Computed values

r2SCAN predicts that an O atom (bonded to 1 Ga and 2 Zn; 3.16 Å from the defect) at an O vacancy (charge +2; the missing O was bonded to 1 In, 1 Ga and 1 Zn; nearest metals In at 1.7 Å, Zn at 2.1 Å, Zn at 3.0 Å, Ga at 3.1 Å and Ga at 3.4 Å) in InGaZnO₄ in the amorphous state (remark: such values missed their lab check; a learned potential made the glass; includes a lasting rearrangement of the glass) has a quadrupole coupling C_Q of ¹⁷O of 4.87 MHz and a field-gradient asymmetry η of 0.35.